First-principles data

DFT (LDA) gives a (010)-oriented surface of ordered MoAs$_{0.5}$P$_{0.5}$ (Pmc2$_1$, no. 26) (19.2 Å film) a work function of 3.83 eV.
PET-MAD-S 1.6 (machine-learned potential) gives the $\mathrm{Ag_{Zn}}$ defect in ZnSiAs$_2$ (R3m, no. 160) (1 in 7) a substitution energy of 1.57 eV.